[HSE06] Ti₃Hf₂GeO₁₂ (space group P1̄, no. 2): calculated direct band gap = 4.72 eV
[HSEsol] CsCuZnTiSe4 (space group Pc): calculated direct band gap = 2.95 eV, density = 4.26 g cm⁻³